4H-silicon carbide (P63mc), Mg_C center, 4H polytype, quasi-cubic (k) C site, charge +2, 2 unpaired electrons, Mg relaxed off the site, no free-carrier scattering, 1e20 defects/cm³, 300 K, relaxation-time approximation | HSE06 (partly with r²SCAN force constants) + T-matrix and Boltzmann transport (remark: the same calculation in r2SCAN missed its lab check on dopants that give free carriers; the defect's scattering is probably a little low; leaves out scattering by the defect's spin or reorientation; may not be converged in the phonon mesh; from a small supercell, whose images affect the defect strongly) | phonon frequency at 50% cumulative lattice thermal conductivity: 2.4 THz | phonon mean free path Λ corresponding to a normalized cumulative thermal conductivity of 50%: 1800 nm